DFT results

bare Cu(111), surface Cu atom (bonded to 9 Cu, and to Se of the adsorbate; 0.1 Å above the adsorbate-free surface's top heavy atom) beside intact adsorbed H2Se, coverage 1.14 per nm² | PBEsol ΔSCF on r²SCAN+rVV10 geometries (remark: its lab check passed, but had no case like this) | Cu 2p3/2 core-electron binding energy (CEBE) from E_F on a scale anchored to one measured line 932.79 eV | ΔE_B(Cu 2p3/2) relative to the substrate line -0.02 eV